Simulation summary

Q: What does r2SCAN+rVV10 give for a free-standing (001) film of 6 cation layers cut from polar orthorhombic (Pca21) ZrO2 (polar axis c, 1×2 cell, with 2 × (OH⁻ added on the positive face and H⁺ added on the negative face), doped with 1 Sn for Zr per 53 Å² cell, dopants in the outermost cation layer at the polarization's negative face) (remark: not checked against measurements)?
A: The solution energy (taking up rutile SnO2 and giving off monoclinic ZrO2) is 0.182 eV per Sn.